DFT results

DFT-PBE predicts that Pb<sub>2</sub>ZrTiO<sub>6</sub> (PZT 50/50) (space group Pmm2, #25) (remark: doubtful) has a hole mass (harmonic mean over directions) of 0.574 m_e.

DFT-PBEsol gives MoWCSi (space group P3m1, #156) an elastic Debye temperature of 570.6 K.

PET-MAD-S 1.6 (machine-learned potential) predicts that SnGe2Si3N8 (space group Pm) has a bulk modulus of 173 GPa.

PET-OMAD-S+D3(BJ) (machine-learned potential) gives ordered GaAs<sub>0.6</sub>Sb<sub>0.4</sub> (space group C2, #5) an energy of formation of -0.18 eV per atom.